Calculated properties

We ran DFT-r2SCAN on LaCuW2O8 [P-1, no. 2] and found that its share of the positive part of the expansion at 300 K that modes with a negative Grüneisen parameter cancel, by r2SCAN is 4 % and its mean linear thermal expansion at 300 K in the full quasi-harmonic approximation by r2SCAN is 5.3 10⁻⁶/K. We ran DFT-PBEsol on YTc4Si2 [Cmmm, no. 65] and found that its bulk modulus is 176 GPa. We ran SCAN on Sc3ZrRu4 [Im-3m, no. 229] and found that its formation energy is -0.70 eV per atom. We ran r2SCAN, from the Fermi surface on BaScSb2 [P2_1/c, no. 14] and found that its mean plasma frequency is 2.02 eV. When ScHfN2 [R-3m, no. 166] (spin-orbit: if heavy) is calculated with the Boltzmann equation for a metal (on r2SCAN's electron-phonon coupling, with PBEsol's spin-orbit correction), the phonon-limited resistivity at 300 K is 11.17 μΩ cm, the phonon-limited resistivity at 300 K along the best direction in r2SCAN, with any correction for spin-orbit coupling is 11.06 μΩ cm, the ratio of the highest to the lowest resistivity by direction in r2SCAN, with any correction for spin-orbit coupling is 1.01, the mean free path of electrons at 300 K in r2SCAN, with any correction for spin-orbit coupling is 9.7 nm, the Drude lifetime of the electrons at 300 K in r2SCAN, with any correction for spin-orbit coupling is 9.6 fs and the resistivity at 300 K of a square wire 8 nm wide in r2SCAN, with any correction for spin-orbit coupling is 25.1 μΩ cm. When Rb3Cd7TlIn3Sb13 [R3m, no. 160] is calculated with r2SCAN+rVV10, the magnetic moment is 0.00 μB per atom. We ran HSE06+D3 on PF3 [P6_3mc, no. 186] and found that its calculated least direct gap is 7.56 eV and its density is 1.92 g/cm³. We ran r2SCAN+rVV10 on PdTe3 [R-3m, no. 166] and found that its density is 7.91 g/cm³, its energy above competing phases is 100 meV/atom, its cohesive energy is 3.15 eV/atom and its states at Fermi level is 0.55 per eV per atom. When Tl2Hg4AlCl9 [P1] is calculated with HSEsol, the calculated least direct gap is 4.24 eV, the calculated band gap with spin-orbit coupling is 3.92 eV, the density is 5.17 g/cm³ and the energy above competing phases is 33 meV/atom. We ran DFT-HSE06 on ZnGe3As2 [I-4m2] and found that its calculated band gap is 0.00 eV. We ran DFT-r2SCAN on Zr3Pd3Sb4 [I-43d, no. 220] (remark: without LO-TO splitting) and found that its highest zone-center phonon is 234 cm⁻¹. We ran DFT-r2SCAN on La2Ti4O11 [P321, no. 150] and found that its volume is 11.7 Å³ per atom. We ran r2SCAN+rVV10 on Sr9O7 [R-3m, no. 166] and found that its magnetic moment is 0.01 μB per atom. We ran r2SCAN+rVV10 on TlBiSe2(001) surface [P4/mmm, no. 123] and found that its surface energy is 0.16 J/m². When Li2MgSe2 [R3m] (bands: hse06, direction: fastest, kelvin: 300, field: 100, length: 50) is calculated with ensemble Monte Carlo (on r2SCAN's valleys corrected by HSE06) (remark: still rising where the simulation ends), the maximum drift velocity of electrons is 1.12 10⁷ cm/s. We ran DFT-r2SCAN on CrPd2 [Immm, no. 71] and found that its largest atomic moment is 3.31 μB, its magnetisation is 0.00 T, its size of the spin polarisation at Fermi level is 0.00 % and its lead of parallel spins over the best other order is -322 meV per magnetic atom.